formula & case & functional & remark & result \\
\hline
polar orthorhombic HfO$_2$ (space group Pca2₁) & film orientation (101), biaxial strain -1%, switching mode uniform, path via tetragonal & r2SCAN & not checked against measurements & energy barrier for polarization reversal 89.0 meV per formula unit; P$_s$ = ΔP/2 along the c axis 54.1 μC cm⁻² \\
HfO$_2$ (polar orthorhombic, No. 29) doped with Al on 3.12% of cation sites and F on 1.56% of anion sites & cell relaxed to zero stress, single Hf$_{31}$AlO$_{63}$F SQS, all units switched together via the tetragonal structure & r2SCAN & not checked against measurements; the tetragonal structure is distorted & energy barrier for polarization reversal 72.3 meV per formula unit; ΔE(reversed − initial), same dopant site occupancy 9.9 meV per formula unit; P$_s$ = ΔP/2 along the c axis 48.3 μC cm⁻² \\
Gd-doped polar orthorhombic ZrO$_2$ (Pca2₁) with Gd on 6.25% of cation sites and charge-compensating vacancies on 1.56% of O sites & (001) film, -1% biaxial strain, Zr$_{30}$Gd$_2$O$_{63}$ SQS cell, homogeneous polarization switching via Pbcm with O crossing the cation planes & HSE06 on r2SCAN+rVV10 geometries & not checked against measurements & energy barrier for polarization reversal 175.0 meV per formula unit \\
ZrO$_2$ in the polar orthorhombic phase (space group Pca2_1, No. 29) with uncompensated V_O on 1.56% of O sites & zero stress, Zr$_{32}$O$_{63}$ supercell, homogeneous polarization switching via the tetragonal phase & r2SCAN & not checked against measurements & energy barrier for polarization reversal 39.8 meV per formula unit; ΔE(reversed − initial), same dopant site occupancy 0.0 meV per formula unit; P$_s$ = ΔP/2 along the c axis 52.4 μC cm⁻² \\
wurtzite Al0.75Sc0.25N with Ga on 50% of the cation sites & stress-free, one quasi-random Ga24Sc12Al12N48 cell, lowest unconstrained path found for polarization reversal in 48 formula units & HSE06 on r2SCAN+rVV10 geometries & not checked against measurements & energy barrier for polarization reversal 84.7 meV per formula unit \\
Cr-substituted wurtzite AlN (16.7% cation-site substitution) & fully relaxed, one Al$_{40}$Cr$_8$N$_{48}$ SQS, lowest unconstrained polarization switching pathway found for 48 f.u. & HSE06 on r2SCAN+rVV10 geometries & not checked against measurements; an electronic state is unsure & energy barrier for polarization reversal 75.4 meV per formula unit \\
wurtzite Al0.67Sc0.33N with Mg on 2.08% of the cation sites and O on 2.08% of the anion sites & stress-free, one quasi-random Al31Sc16MgN47O cell, lowest unconstrained path found for polarization reversal in 48 formula units & r2SCAN+rVV10 & not checked against measurements & energy barrier for polarization reversal 66.7 meV per formula unit \\
Lu-substituted wurtzite AlN (8.33% cation-site substitution) & (0001) film, ε$_{xx}$ = ε$_{yy}$ = 0%, single SQS cell (Al$_{44}$Lu$_4$N$_{48}$), lowest unconstrained switching pathway found, 48 f.u. switched & HSE06 on r2SCAN+rVV10 geometries & not checked against measurements & energy barrier for polarization reversal 74.3 meV per formula unit \\